Hf4ZrN5 in I4/mmm was studied in GGA-PBEsol, where its formation enthalpy equals -2.0 eV per atom.
Within PET-OMAD-S (machine-learned potential), B12P6As3Bi2Sb in Pm is found to have a mean atomic volume of 14 Å³/atom.
Within HSE06@PBE, the Si3GeSn2(100) surface in Imm2 (6.2 Å film, hydrogen-capped) is found to have a theoretical Eg (direct) of 1.675 eV.
Within GGA-PBEsol, the (100) surface of TaNi3 in Pmmn (6.3 Å film) is found to have a theoretical electronic band gap of 0.0 eV.
A neutral vacancy on the Zn sublattice (V_Zn) in ordered ZnS0.5Se0.5 in P-4m2 (under +3% of biaxial strain in the (001) plane, 32-atom cell) was studied in SCAN (remark: doubtful: the moment doesn't fit the electron count, so bands are partly filled on this k-mesh), where its theoretical widest gap in the density of states around EF equals 1.786 eV and its theoretical electronic gap between occupied and empty levels equals 0.000 eV.
A freestanding sheet of Si2Ge2H (with F for the outermost H) was studied in DFT-LDA, where its ionisation energy equals 7.6 eV.
MoOSe in P213 was studied in r2SCAN meta-GGA, where its density of states N(E) averaged over approximately EF ± 0.4 eV equals 0.877 states/eV per atom.
Experimentally, the (110) surface of GaP (F-43m) has a surface energy of 1.9 J/m² (zinc-blende, (110) face). Within revPBE, the zinc-blende gallium phosphide(110) surface (5.8 Å film) (remark: doubtful: it includes the strain energy of another functional's geometry) is found to have a surface energy of 0.7 J m-2.
the Ta2NbN3(10-10) surface in P-62m (4.5 Å film) was studied in GGA-PBEsol, where its vacuum work function equals 4.6 eV.
Within B3LYP, the ordered In0.5Ga0.5As0.5Sb0.5(11-20) surface in P3m1 (6.4 Å film) is found to have an electron affinity χ of 3.9 eV.
Within rev-vdW-DF2, Bi replacing Se (Bi_Se) (next to 3 Zr) in ZrMoSe2Te2 in P3m1 (1 in 8) is found to have a lattice parameter along the a axis of 3.529 Å, a lattice constant c of 13.97 Å, an average distance from the dopant site to its 3 nearest neighbors of 3.039 Å and a volume change per atom of 0.468 %.
the LiNbO3-type lithium tantalate(11-20) surface (7.7 Å film) was studied in GGA-PBE, where its ionisation energy equals 6.9 eV.
Within r²SCAN0, ordered Mg0.75Cd0.25O in P-43m (remark: doubtful: it includes the strain energy of another functional's geometry) is found to have an alloy formation enthalpy from the F-43m parent compounds CdO and MgO of 10.78 meV per atom.
A neutral Te vacancy (next to 3 Ge and 3 Te) in GeSb2Te4 in R-3m (28-atom cell) was studied in GGA-PBEsol, where its average outward displacement of the defect's nearest neighbors equals 0.000 Å and its maximum change in position of a host atom equals 0.143 Å.
A neutral Ni-on-Sc antisite defect (Ni_Sc) in half-Heusler ScNiSb in F-43m (24-atom cell) was studied in BLYP (remark: doubtful: the moment doesn't fit the electron count, so bands are partly filled on this k-mesh), where its net spin magnetisation per cell equals 1.451 μB and its max. atomic spin moment ms equals 0.734 μB.
Within GGA-PBEsol, Ge5Si7 in Cm is found to have a compression modulus of 84 GPa.
Within GGA-PBEsol, the Sn2PbSi(010) surface in P21/m (8.9 Å film) is found to have a surface energy of 0.6 J m-2.
Within GGA-PBE, Sb replacing Pd (Sb_Pd) (site 3 of 3) in palladium(II) selenide in P42/m (1 in 16) is found to have a substitution energy E_sub of 0.3 eV.
Within PBE+D3(BJ), a freestanding sheet of tantalum disulfide in R-3m (2 layers) is found to have a cleavage energy of 0.6 J m-2.
Within r2SCAN meta-GGA, NiAs-type SnCu in P63/mmc is found to have a density of states N(E) averaged over approximately EF ± 0.4 eV of 0.280 states/eV per atom.
Within GGA-PBEsol, the (0001) surface of rhombohedral Sb in R-3m (11.0 Å film) is found to have an average nearest-neighbor distance ⟨dNN⟩ of 2.912 Å, a slab thickness between the outermost nuclei of 8.915 Å and a shortest interatomic distance of 2.907 Å.
Mg2Cd2ZnTe5 in Cm was studied in r2SCAN meta-GGA, where its lattice parameter along the a axis equals 15.08 Å, its b-axis lattice constant equals 4.539 Å and its lattice constant c equals 11.14 Å.
Within DFT-LDA, Bi2SeS2 in Pm is found to have a hole effective mass (harmonic mean over directions) of 0.236 m0.
Within GGA-PBE, Pb3GeTeSe3 in Cm is found to have an electron band mass of 0.15 m0.